Computed values

| crystal | symmetry | system | lab value | theory | remark | result |
|---|---|---|---|---|---|---|
| hexagonal La₂Si₆O₁₅ | P6₃/m, hexagonal | - | - | HSE06 | - | theoretical Eg 6.92 eV |
| trigonal Pb₂GeTeSe₂ | P3m1, trigonal | - | - | r2SCAN+rVV10 | - | wavenumber of the lowest optical phonon at the Γ point 40 cm^-1; highest phonon frequency at Γ with the non-analytical term correction 167 cm^-1 |
| VMo2NiB3 | Cmcm | - | - | r2SCAN+rVV10 | - | volume 9.8 Å³ per atom |
| rhombohedral Bi₃Se₄ | R3̄m, rhombohedral | - | - | r2SCAN, from the Fermi surface | - | mean free-carrier plasma frequency ωpl 2.90 eV |
| NiBi2Se | R-3m | - | - | r2SCAN | - | total magnetic moment per atom 0.00 μB/atom |
| triclinic Tl₄(OH)Cl₃ | P1, triclinic | - | - | r2SCAN | - | volume 27.4 Å³ per atom |
| IrOsO2Br4 | C2/m | - | - | optB86b-vdW | the magnetic order is undecided | maximum on-site magnetic moment 0.13 μB; saturation magnetic polarisation Js 0.01 T; magnetic energy difference ΔE = E_other − EFM (lowest-energy other order) 4 meV per magnetic atom |
| orthorhombic SnICl | Pnma, orthorhombic | - | - | r2SCAN+rVV10 | - | wavenumber of the lowest optical phonon at the Γ point 21 cm^-1; highest phonon frequency at Γ with the non-analytical term correction 248 cm^-1; minimum eigenvalue of the static dielectric tensor 10.37 |
| CTGS (Ca₃Ga₃TaSi₂O₁₄) | - | - | - | r2SCAN | - | total magnetic moment per atom 0.00 μB/atom |
| ZrSi2 | Cmcm | - | formation enthalpy -162 kJ/mol, or -0.559 eV/atom | PBEsol | - | enthalpy of formation -0.76 eV atom⁻¹ |
| monoclinic Cs₃VO(CO₃)(O₂)₂ | Cm, monoclinic | - | - | HSE06 | - | theoretical Eg 4.08 eV |
| BiTaS2 | P63/mmc | - | - | r2SCAN | - | √⟨v_F²⟩ 10.81 10⁵ m/s; intermediate plasma frequency ωp normalized to the smallest ωp 3.2 |
| monoclinic Tl₂VO₂F₃ | Cm, monoclinic | - | - | r2SCAN | - | total magnetic moment per atom 0.00 μB/atom |
| MgIn2Se4 | I-4 | - | - | DD-RSH-CAM with spin-orbit coupling | - | theoretical smallest vertical gap relative to the band gap Eg, both from DD-RSH-CAM 0.00 eV |
| RuOsAl2 | Fm-3m | wavelength: 633, thickness: 10 | - | PBEsol, from the optical spectrum | - | plasma frequency of the Drude term 8.16 eV |
| tetragonal RbCuMgSe₂ | I4̄m2, tetragonal | - | - | HSE06 | - | theoretical Eg 2.45 eV |